DFT results

H-covered diamond(111), reaction H* + H* → H2(g) (recombinative desorption) at two neighbouring top atoms (C-H and C-H), 0.88 nm² cell / rev-vdW-DF2//r2SCAN+rVV10 (remark: r2SCAN+rVV10 missed its lab check on barriers; a spin crossing wasn't calculated; its electronic state is in doubt) / activation energy 4.04 eV / overall ΔE‡ including the desorption step (greatest rise from any state to any that follows it) 4.25 eV
a-In–Ga–Zn–O with cation ratio In:Ga:Zn = 5:1:6, O atom (neighbours Zn at 1.91 Å (which has 4 O), Zn at 1.97 Å (4 O), Zn at 2.01 Å (5 O), In at 2.30 Å (6 O); 2.37 Å from the defect) with the most spin in its sphere at interstitial H (charge 0; as H on metal; nearest metals Zn at 1.6 Å, Zn at 1.8 Å, Zn at 2.4 Å, Zn at 3.2 Å and Zn at 3.3 Å) / r²SCAN (remark: a learned potential made the glass; the structure isn't a minimum in HSE06; this form is never the stable one in HSE06) / ¹⁷O isotropic hfcc -37.0 MHz / ¹⁷O hyperfine coupling A_xx (smallest-magnitude principal value) 2.0 MHz / principal ¹⁷O hyperfine coupling constant of intermediate magnitude 2.0 MHz / largest-magnitude principal value of the ¹⁷O hyperfine tensor -115 MHz
electron ionization of gaseous BBr with loss of a neutral bromine atom to leave B⁺ + 2e⁻ / PBE0-D3(BJ)//ωB97X-D3(BJ) (remark: not checked against measurements) / 0 K thermochemical limit for the reaction 13.05 eV
N_O defect in a-In-Ga-Zn-O with a cation ratio of In:Ga:Zn = 1:2:1, O site originally coordinated by two Ga at 1.84 and 1.87 Å and one Zn at 2.33 Å / DD-PBE0 (remark: a learned potential made the glass; not checked against measurements, and a related check on crystals missed; a single hole may be bound too weakly; one site in one model) / (+/0) level's depth below the conduction band minimum 1.63 eV / (0/-) level's depth below the conduction band minimum 1.06 eV / (+/0) level relative to the valence band maximum 2.21 eV / (0/-) level relative to the valence band maximum 2.78 eV
reaction SiHCl3(g) + Si2H6(g) → SiH3SiCl3(g) + SiH4(g) / CCSD(T)//ωB97X-D3(BJ) (remark: not checked against measurements) / H(TS) − H(separated reactants) at 298 K on the singlet (S = 0) surface 269.9 kJ mol⁻¹
the gas-phase ion-pair formation e⁻ + GaH2(NHMe) → GaH(NHMe)⁺ + H⁻ + e⁻ / B2GP-PLYP-D3(BJ)//ωB97X-D3(BJ) (remark: not checked against measurements) / 0 K thermochemical limit for the reaction 9.51 eV
lone palladium adatom on suspended monolayer 1H-MoSe2 with one oxygen dopant replacing an Se atom of the upper face / RPBE on r2SCAN+rVV10 geometries (remark: the same calculation in r2SCAN+rVV10 missed its lab check) / binding energy at the global-minimum site with respect to the free atom, positive if bound 1.42 eV / transition-state energy for penetration relative to the free atom 2.00 eV / ΔE at the most stable site, relative to an adatom on the defect-free sheet -0.04 eV / E_TS for penetration vs. adatom on the pristine sheet 3.39 eV
LuTl3 (space group Pm-3m), r2SCAN structure / GGA-PBEsol / ρ₀λ product (constant mean free path approximation) 10.6 ×10⁻¹⁶ Ω m²
gas-phase ion-pair formation e⁻ + ZnH(vinyl) → ZnH⁺ + C2H3⁻ + e⁻ / r2SCAN-D4//ωB97X-D3(BJ) (remark: not checked against measurements) / 0 K thermochemical limit for the reaction 10.86 eV
neutral Sc atom interacting with a neutral Lu atom in vacuum, lowest-energy spin-unrestricted solution found / scalar-relativistic r2SCAN / ⟨S²⟩(R = 0.3 Å) 2.01 / ⟨S²⟩(R = 0.35 Å) 2.01 / ⟨S²⟩(R = 0.4 Å) 2.13 / ⟨S²⟩(R = 0.45 Å) 2.07 / ⟨S²⟩(R = 0.5 Å) 2.03 / ⟨S²⟩(R = 0.6 Å) 2.00
a single Hf adatom on Ni(111) / transition-state theory on r2SCAN+rVV10 with RPBE's prefactor (remark: this method missed its lab check on barriers; only a scale, as the barrier is under 3 kT) / site-to-site jump frequency per path along the easiest direction at 250 °C 1.1e+11 s⁻¹ / site-to-site jump frequency per path along the easiest direction at 400 °C 2.1e+11 s⁻¹
Rh_3/hydroxylated α-Al2O3(0001) with 15.3 μ-OH per nm², putative global minimum, unreacted with the surface / GGA-PBEsol (remark: the same calculation in r2SCAN+rVV10 missed its lab check; a cluster changed between flat and heaped in this method; the flat form isn't level) / per-atom dissociation energy of the supported cluster into isolated adatoms 1.67 eV / detachment energy of one atom to an isolated adatom 2.93 eV / excess energy per atom relative to the bulk metal 3.46 eV / per-atom atomization energy of the supported cluster, to free atoms and the bare surface 3.21 eV